Computed values

crystal	system	method	remark	splitting of the top two valence bands at K [meV]	mean electrostatic potential at the upper layer's atoms minus the lower's [mV]
WSSe/WSSe bilayer (AbA BcB, bottom layer S-W-Se, top layer Se-W-S, both read upward)	at -2% biaxial strain, sites lettered from the bottom, anions in capitals	HSE06 on r2SCAN+rVV10 geometries	not checked against measurements	35	-25.4